Simulation summary

Q: What does GGA-PBEsol give for Si4C3Ge (Amm2)?
A: The lattice constant a is 3.159 Å, the lattice constant b is 6.680 Å, the lattice constant c is 9.478 Å, the density is 3.670 g/cm³ and the mean distance to the nearest neighbour is 1.953 Å.